{"compound": "CoCuPt2NiAl5", "space_group": "Amm2", "method": "DFT-r2SCAN", "atomic volume [Å³ per atom]": 13}
{"compound": "RePbF6", "space_group": "R-3", "system": "neutral native F interstitial (F_i), 32-atom cell, from the pure elements", "method": "SevenNet-0 (machine-learned potential)", "ΔE_f [eV]": -2.9}